Computed values

PbSn$_{2}$Te$_{3}$ (010) (Immm), 15.9-Å-thick slab | DFT-r2SCAN | IP 4.32 eV